Computed values

According to r²SCAN, AsIn4Sb3 (P-43m) has a volume per atom of 33.5 Å³/atom.